According to HSE06, YScPt₄Al₂ in P6̄m2 has a N(E) within ~0.4 eV of EF of 0.423 states/eV per atom.
At the HSE06 level, a (100)-oriented surface of MnGaB in Cmmm (8.4 Å thick) shows a calculated VBM–CBM gap of 0.00 eV.
At the r2SCAN+rVV10 level, Y2CS in P63/mmc shows a CBM effective mass of 0.24 mₑ.
At the vdW-DF-C09 level, Zr substituting for Al (site 2 of 3) in FeAl6 in Cmcm (1 in 24) shows a N(E) within ~0.4 eV of EF of 0.365 states/eV per atom.
According to r²SCAN, the point defect W(Zn) in stannite Cu₂ZnGeS₄ (on 1 of 4 sublattice sites) has a unit-cell parameter a of 5.342 angstrom, a c-axis lattice parameter of 10.58 angstrom, an average nearest-neighbor distance at the 4-coordinate dopant site of 2.274 angstrom and a change in average atomic volume of 1.908 %.
According to PBEsol, tetragonal Fe₂B in I4/mcm has a unit-cell parameter a of 5.008 angstrom, a c-axis lattice parameter of 4.179 angstrom, a crystallographic density Dx of 7.762 g/cm3, a mean nearest-neighbor separation of 2.124 angstrom and a Fe–neighbour distance averaged over the 15 closest atoms of 2.465 angstrom. Measurements on it find a = 5.1 Å (tetragonal) and a density of 7.3 g/cm³ (tetragonal).
At the HSE06 level, Sb substituting for As in BaScAs in P4/nmm (1 in 8) shows a substitution energy of 0.57 eV.
At the HSE06+D3 level, a two-dimensional structure of Mg₂VI₆ in P3̄1m (N = 2 layers) shows an IP of 6.46 eV.